Computed values

## C-doped Σ3 (111)[1-10] symmetric tilt grain boundary in bcc Nb, lowest-energy site, one solute atom per 0.76 nm²
r2SCAN meta-GGA results
remark: a lower structure of the clean boundary exists
shortest C-Nb distance from the solute: 2.15 Å
Bader charge of the C solute: -1.85 e
Voronoi volume of the C solute: 10.7 Å³